{"compound": "ordered Cs0.4Na0.6Cl", "space_group": "Immm, orthorhombic", "method": "r2SCAN+rVV10", "E_above_hull [meV/atom]": 61, "E_coh per atom [eV/atom]": 3.32, "crystal density [g/cm³]": 2.80}